Calculated properties

Task: estimate the LDA result for SnS-type monolayer SnS (at +4% strain along the armchair axis with the other axis held, uniform polarization reversal at fixed lattice) (remark: not checked against measurements).
Answer: activation barrier for polarization switching 22.52 meV per 4-atom cell

Task: estimate the r2SCAN result for a monolayer of SnSe isostructural with SnS (at +2% strain along the armchair axis with the other axis held, uniform polarization reversal at fixed lattice) (remark: not checked against measurements).
Answer: activation barrier for polarization switching 153.38 meV per 4-atom cell

Task: estimate the PBEsol result for a monolayer of GeS isostructural with SnS (coherent single-domain switching under +4% biaxial strain, lattice vectors fixed) (remark: not checked against measurements).
Answer: activation barrier for polarization switching 143.65 meV per 4-atom cell